At the HISS level, a Si dangling bond (backed by two Si and one O) with added SH near the interface of La-doped HfO2/SiO2 on Si(001) (0.4 Å from the bottom SiO2/Si(001) interface (interface 4), on the Si side) (remark: one site in one model; the site was built around H, so may be tight; a lower structure may be missing; its depth differs with its charge; not checked against measurements) shows a SH binding energy (positive = bound) vs. the free radical, charge state 0 before and after of 3.50 eV, a binding energy relative to the gas-phase SH radical (positive when bound), Fermi energy at the VBM of Si of 3.12 eV, a passivation energy relative to a free SH radical (positive for binding), mid-gap Fermi level in Si of 3.50 eV and a binding energy (positive if bound) relative to a free SH radical, Fermi level at the CBM of Si of 3.50 eV.

At the HISS level, an As dangling bond (backed by one Al, one Ga and one In) with added SH near the interface of Al2O3 on As-terminated In0.5Ga0.5As(001) (interface 2: In0.5Ga0.5As(001)/Al2O3, lower In0.5Ga0.5As face, As termination, 0.8 Å into In0.5Ga0.5As) (remark: one site in one model; the carrier is trapped on other atoms nearby; the site was built around H, so may be tight; a lower structure may be missing; the passivant also bonds to other atoms; includes a wider rearrangement of the stack; a nearby site is lower; a lower state of another sort isn't counted; not checked against measurements) shows a SH binding energy (positive = bound) vs. the free radical, charge state 0 before and after of 2.07 eV.

At the DFT (r2SCAN) level, a Si dangling bond (backed by three O) with added SH near the interface of SiO2 on Si(110) (4.3 Å into the amorphous SiO2 from interface 2) (remark: one site in one model; the site was built around H, so may be tight; a lower structure may be missing; not checked against measurements) shows a SH binding energy (positive = bound) vs. the free radical, charge state 0 before and after of 3.76 eV, a binding energy relative to the gas-phase SH radical (positive when bound), Fermi energy at the VBM of Si of 3.22 eV, a passivation energy relative to a free SH radical (positive for binding), mid-gap Fermi level in Si of 3.60 eV and a binding energy (positive if bound) relative to a free SH radical, Fermi level at the CBM of Si of 3.76 eV.

According to DFT (r2SCAN), a Si dangling bond (backed by three C) with added SH near the interface of Al2O3 on 4H-SiC(0001) (in the 4H-SiC, 0.9 Å away from interface 1 with Al2O3, Si face (0001)) (remark: one site in one model; the site was built around H, so may be tight; a lower structure may be missing; the passivant also bonds to other atoms; a nearby site is lower; a lower state of another sort isn't counted; its depth differs with its charge; not checked against measurements) has a SH binding energy (positive = bound) vs. the free radical, charge state 0 before and after of 1.36 eV, a binding energy (positive if bound) relative to a free SH radical (Fermi level at mid-gap of 4H-SiC) of 1.36 eV and a binding energy (positive if bound) relative to a free SH radical (Fermi level at the CBM of 4H-SiC) of 0.88 eV.

At the hybrid DFT (HSE06) level, an O vacancy with added SH near the a-SiO2/a-InGaZnO4 interface (within non-crystalline InGaZnO4, 0.8 Å from interface no. 1) (remark: one site in one model; a lower structure may be missing; the passivant doesn't stay bonded at the defect; includes a wider rearrangement of the stack; an unsure charge correction; not checked against measurements) shows an energy gain upon attaching a gas-phase SH radical (E_F − E_VBM = 0 in amorphous InGaZnO4) of 9.54 eV and a SH binding energy referenced to the isolated radical (Fermi level at the center of the amorphous InGaZnO4 bandgap, positive if favorable) of 4.32 eV.